Simulation summary

| Compound | Case | Functional | Remark | Result |
|---|---|---|---|---|
| cleavage of the Mo–O bond by H3PO4 in water for the MoO2(OH)-OMoO2OH cluster model of MoO3 | alternative path (not the lowest found) with the incoming ligand adding to the metal first, 4 extra explicit waters, 1 M etchant | LC-ωPBE-D3(BJ)/SMD//B3LYP-D4 | this method missed its lab check; the metal has fewer neighbors than in many solids, so may react far more easily than its film; the metal may hold too few waters; ωB97M-V's barriers on metals are below measured ones; forms with a further bridge, which can be much lower, were left out | Gibbs energy barrier at 25 °C (largest rise from the reactants or any minimum reached first) 44.6 kJ/mol |
| Si-Si bond oxidation in an aqueous medium with HO2⁻ as the oxidant (silicon represented by a Si(SiH3)(OH)2-SiH3 cluster) | no further explicit waters, etchant at 1 mol/L, an alternative to the lowest path found, multistep oxidation | ωB97M-V/SMD//B3LYP-D4 | this method missed its lab check; with so few waters the barrier may be far off | Gibbs energy barrier at 25 °C (largest rise from the reactants or any minimum reached first) 40.3 kJ/mol |
| Si-O bond cleavage in the Si(OH)3-OC2H5 cluster model of deposited SiO2 by H3PO4 in aqueous solution | 3 additional explicit H₂O, etchant at 1 mol L⁻¹, associative reaction path | LC-ωPBE-D3(BJ)/SMD//B3LYP-D4 | this method missed its lab check | Gibbs energy barrier at 25 °C (largest rise from the reactants or any minimum reached first) 59.3 kJ/mol; log10 of the Eyring rate per bond in s⁻¹ (25 °C, 1 mol/L of etchant) 2.4 |
| cleavage of the Ge–Si bond by HF in water for the Ge(SiH3)(OH)2-SiH3 cluster model of SiGe | without additional explicit water molecules, etchant 1 mol L⁻¹, direct path (no adduct) | ωB97M-V/SMD//B3LYP-D4 | this method missed its lab check; ωB97M-V's barriers for Ge and SiGe are far above those from measured etch rates | Gibbs energy barrier at 25 °C (largest rise from the reactants or any minimum reached first) 177.2 kJ/mol; log10 of the Eyring rate per bond in s⁻¹ (25 °C, 1 mol/L of etchant) -18.2; log10 of the second-order Eyring rate constant per bond in L mol⁻¹ s⁻¹ (25 °C, dilute limit) -18.0 |
| HF-assisted peracetic acid oxidation of the Si–H bond in Si(SiH3)(OH)2-H in water (Si cluster model) | 3 extra explicit H2O, preassociated etchant at 1 mol/L, multistep oxidation | PBE0-D3(BJ)/SMD//B3LYP-D4 | this method missed its lab check | Gibbs energy barrier at 25 °C (largest rise from the reactants or any minimum reached first) 81.3 kJ/mol; log10 of the Eyring rate per bond in s⁻¹ (25 °C, 1 mol/L of preassociated etchant) -1.4 |
| the aqueous cleavage of the Si-N bond of Si(NHSiH3)2(OH)-NHSiH3 (a cluster model of silicon nitride) by acetic acid | 3 further explicit waters, etchant at 1 mol/L, an alternative to the lowest path found, associative path | LC-ωPBE-D3(BJ)/SMD//B3LYP-D4 | this method missed its lab check; ωB97M-V's Si-N barriers are far below those from measured etch rates | Gibbs energy barrier at 25 °C (largest rise from the reactants or any minimum reached first) 60.4 kJ/mol |
| the aqueous oxidation of the Si-Si bond of SiH2F-SiH3 (a cluster model of silicon) by H2O2 with HF | 3 further explicit waters, etchant at 1 mol/L, its parts already together, one-step oxidation | ωB97M-V/SMD//B3LYP-D4 | this method missed its lab check | Gibbs energy barrier at 25 °C (largest rise from the reactants or any minimum reached first) 76.5 kJ/mol; log10 of the Eyring rate per bond in s⁻¹ (25 °C, 1 mol/L of preassociated etchant) -0.6 |
| the aqueous cleavage of the Ga-N bond of Ga(OH)F(H2O)-NHGa(OH)2(H2O) (a cluster model of GaN) by water | 3 further explicit waters, in pure water, hydrolysis | PBE0-D3(BJ)/SMD//B3LYP-D4 | this method missed its lab check; the metal has fewer neighbors than in many solids, so may react far more easily than its film; the metal may hold too few waters; ωB97M-V's barriers on metals are below measured ones; forms with a further bridge, which can be much lower, were left out | Gibbs energy barrier at 25 °C (largest rise from the reactants or any minimum reached first) 59.1 kJ/mol; log10 of the Eyring rate per bond in s⁻¹ (25 °C, in pure water) 2.4 |
| the aqueous cleavage of the Si-C bond of Si(OH)F2-CH3 (a cluster model of a low-k organosilicate) by two HF | 3 further explicit waters, etchant at 1 mol/L, its parts already together, associative path | DLPNO-CCSD(T)/CBS//B3LYP-D4 plus ωB97M-V/SMD solvation | this method missed its lab check; B3LYP-D4 and ωB97M-V disagree, so the saddle may be misplaced | Gibbs energy barrier at 25 °C (largest rise from the reactants or any minimum reached first) 147.7 kJ/mol; log10 of the Eyring rate per bond in s⁻¹ (25 °C, 1 mol/L of preassociated etchant) -13.1 |
| hydrolysis of the Si–O bond of Si(CH3)(OH)2-OSiH3 (a low-k organosilicate cluster model) in aqueous solution | +6 explicit H2O, pure H2O, direct, no adduct, not the lowest path found | PBE0-D3(BJ)/SMD//B3LYP-D4 | this method missed its lab check | Gibbs energy barrier at 25 °C (largest rise from the reactants or any minimum reached first) 98.5 kJ/mol |
| aqueous cleavage of the Si-O bond of Si((CH2)3NH2)(OH)2-OSiH3 (a cluster model of a low-k film or a silane's monolayer) by water (helped by H3PO4) | 3 additional explicit H₂O, etchant at 1 mol L⁻¹, associative reaction path | PBE0-D3(BJ)/SMD//B3LYP-D4 | this method missed its lab check | Gibbs energy barrier at 25 °C (largest rise from the reactants or any minimum reached first) 71.4 kJ/mol; log10 of the Eyring rate per bond in s⁻¹ (25 °C, 1 mol/L of etchant) 0.3 |
| aqueous cleavage of the Si-O bond of Si(OH)-O at a bridgehead of the cage Si(OSiH2O)3SiH (a cluster model of SiO2) by water | +3 explicit H2O, pure H2O, associative, not the lowest path found | r2SCAN-D4/SMD//B3LYP-D4 | this method missed its lab check; rough, as a constrained structure stands in for a saddle | Gibbs energy barrier at 25 °C (largest rise from the reactants or any minimum reached first) 81.3 kJ/mol |
| aqueous oxidation of the Si-Si bond of SiH(OH)-SiH2 in the ring SiH(OH)(SiH2)5 (a cluster model of amorphous silicon) by peracetic acid | extra explicit H2O: 3, etchant: 1 mol/L, reaction type: multistep oxidation | ωB97M-V/SMD//B3LYP-D4 | this method missed its lab check | Gibbs energy barrier at 25 °C (largest rise from the reactants or any minimum reached first) 77.4 kJ/mol; log10 of the Eyring rate per bond in s⁻¹ (25 °C, 1 mol/L of etchant) -0.8; log10 of the second-order Eyring rate constant per bond in L mol⁻¹ s⁻¹ (25 °C, dilute limit) -0.8 |
| Si nitride Si-N scission by H3PO4 (SiF3-NHSiH3 cluster, aqueous phase) | 2 additional explicit H₂O, etchant at 1 mol L⁻¹, associative reaction path | r2SCAN-D4/SMD//B3LYP-D4 | this method missed its lab check; rough, as its top isn't a saddle; ωB97M-V's Si-N barriers are far below those from measured etch rates | Gibbs energy barrier at 25 °C (largest rise from the reactants or any minimum reached first, even off the path) 42.5 kJ/mol; log10 of the Eyring rate per bond in s⁻¹ (25 °C, 1 mol/L of etchant) 5.4 |
| wet-etch reaction in which aqueous NH2O⁻ breaks the Si-Si bond of silicon modeled as a Si(SiH3)2F-SiH3 cluster | 3 added explicit waters, c(etchant) = 1 mol/L, associative path instead of the lowest path located | r2SCAN-D4/SMD//B3LYP-D4 | this method missed its lab check; rough, as a constrained structure stands in for a saddle | Gibbs energy barrier at 25 °C (largest rise from the reactants or any minimum reached first) 81.6 kJ/mol |
| wet-etch step in which HF and H3O⁺ in water jointly break the Ge-O bond of the SiGe cluster model Ge(SiH3)3-OH | extra explicit H2O: 3, etchant: 1 mol/L, preassociated, mechanism: associative | r2SCAN-D4/SMD//B3LYP-D4 | this method missed its lab check; rough, as its top isn't a saddle | Gibbs energy barrier at 25 °C (largest rise from the reactants or any minimum reached first) 39.6 kJ/mol; log10 of the Eyring rate per bond in s⁻¹ (25 °C, 1 mol/L of preassociated etchant) 5.9 |